Computed values

Calculations on the bound O–vacancy pair, with the vacancy on the C site, in CNTi2 (I41/amd, no. 141) (O next to 6 Ti, one N atom moved from its own site to a site of C, including the vacancy's formation, O taken from O2 gas, removed C referred to the pure element) with RPBE on rescaled r2SCAN geometries (remark: not checked against measurements) yield an E_sol (no ZPE) of -3.16 eV and a dissolution energy with r2SCAN zero-point correction of -3.13 eV.
Calculations on the etch reaction ZnF2(s) + 2 PEt3(g) → ZnF2(PEt3)2(g) of crystalline ZnF2 (P42/mnm) with r2SCAN+rVV10 yield an overall reaction energy per atom removed of 0.45 eV.
With RPBE ΔSCF on r2SCAN+rVV10 geometries, we obtain for an F atom (in C4F5; bonded to C; F-C 1.31 Å) of reacted hexafluorobutadiene (split into F (on Ru) and C4F5 (on O and Ru)) on Ru(0001) with one hcp-bound O atom per four top-layer Ru atoms (2×2 periodicity) (coverage 0.99 per nm²) (remark: not checked against measurements; other products may be lower) a ΔEB(F 1s) + Φ(adsorbate-free surface), relative to gaseous C4F6 F bonded to C at 1.31 Å of -2.86 eV.
With rev-vdW-DF2, we obtain for the reaction MoOCl3* → MoCl3* + O* on Mo(110) precovered with 10.7 O per nm² (1.12 nm² cell) (remark: this method missed its lab check on clean surfaces' barriers; the layer rearranges into a higher form than its reference, and a lower one may exist; an adsorbed state may be short-lived; it may split as it lands; a ligand has nearly left the adsorbed molecule; the layer has a lower arrangement that the search missed; the barrier may be far too high, as the path may not begin at the reactant's lowest pose; only an estimate, as no saddle converged) an activation barrier relative to the adsorbed reactant of 1.74 eV.
With rev-vdW-DF2, we obtain for the reaction Al(C2H5)3* → Al(C2H5)2* + C2H5* on Al/Ni-terminated NiAl(110) precovered with 3.0 (EtCp) per nm² (1.64 nm² cell) (remark: this method missed its lab check on clean surfaces' barriers) a transition-state energy referenced to the vapour-phase reactant of 0.44 eV.
Calculations on a Ga atom (bonded to 4 O; 3.51 Å from the defect) at an O vacancy with one H 2.5 Å away (charge -1; as H on metal; the missing O was bonded to 4 In; the metals nearest to the vacant site are In at 1.9 Å, In at 2.0 Å, In at 2.5 Å, In at 2.7 Å and Ga at 3.6 Å) in low-density amorphous InGaZnO4 (5.53 g/cm³) with HSE06 on r2SCAN geometries (remark: such values missed their lab check; a learned potential made the glass; metals trap two of the electrons, and in HSE06 such forms are almost never as stable as charge +1; includes a lasting rearrangement of the glass) yield a ⁷¹Ga quadrupolar coupling constant C_Q of -12.4 MHz.
Calculations on the decomposition of the PH adsorbate to H and P adatoms on silicon-terminated Mo5Si3(110) with rev-vdW-DF2 (remark: not checked against measurements) yield a reaction energy for separately adsorbed reactants and products of -0.66 eV.
With r2SCAN, we obtain for interstitial carbon near the interface between nitrided SiO2 and 4H-SiC(11-20) (7.3 Å into the 4H-SiC from interface 2, bonded to 1 C + 2 Si at charge +2, bonded to 1 C + 3 Si at charge -2) (remark: one site in one model; the same calculation in HSE06 missed its lab check) a disproportionation energy U_eff for 2 D^q → D^(q+1) + D^(q−1), q = +1 of 0.58 eV, a disproportionation energy U_eff for 2 D^q → D^(q+1) + D^(q−1), q = 0 of 1.15 eV and a disproportionation energy U_eff for 2 D^q → D^(q+1) + D^(q−1), q = -1 of 0.16 eV.
With r2SCAN ΔSCF on r2SCAN+rVV10 geometries, we obtain for an O atom (bonded to C, and to Al of the surface; O-C 1.30 Å, O-surface Al 1.90 Å) of intact adsorbed CoCp(CO)2 on bare AlN(10-10) (coverage 1.08 per nm²) (remark: not checked against measurements) a core-level O 1s binding-energy shift (relative to O bonded to C in gaseous CoCp(CO)2) of -1.95 eV, an initial-state part of the O 1s shift (relative to O bonded to C in gaseous CoCp(CO)2) of -0.62 eV and a final-state (screening) part of the O 1s shift (relative to O bonded to C in gaseous CoCp(CO)2) of -1.33 eV.
With r2SCAN, we obtain for a Ga atom (bonded to 5 O; to 4 O without the defect; 3.86 Å from the defect) at an O vacancy holding one H (charge +1; as H on metal; the missing O was bonded to 3 Ga; nearest metals Ga at 1.6 Å, Ga at 2.2 Å, Ga at 2.7 Å, Zn at 3.2 Å and Ga at 3.5 Å) in Ga-Zn-O in the amorphous phase (Ga:Zn at. ratio 2:1) (remark: such values missed their lab check; a learned potential made the glass) a ⁷¹Ga quadrupolar coupling constant C_Q of -8.8 MHz and an asymmetry parameter η of the electric field gradient tensor of 0.84.
With B2GP-PLYP-D3(BJ)//ωB97X-D3(BJ), we obtain for the gas-phase EI fragmentation e⁻ + InCl2{N(SiMe3)2} → InCl2⁺ + •N(SiMe3)2 + 2 e⁻ (hmds: bis(trimethylsilyl)amido) (remark: not checked against measurements) a thermodynamic threshold (T = 0 K) of 11.62 eV.
With optB88-vdW//rev-vdW-DF2, we obtain for SiHCl2 adsorbed on Ru/Si-terminated CsCl-type RuSi(110) precovered with 3.1 PF3 per nm² (0.97 nm² cell) (remark: the same calculation in rev-vdW-DF2 missed its lab check on clean surfaces) a formation energy w.r.t. HCl(g) + SiH4(g) + H2(g) of -2.92 eV and a change in adsorption energy relative to the clean surface (positive = weaker binding) of 0.13 eV.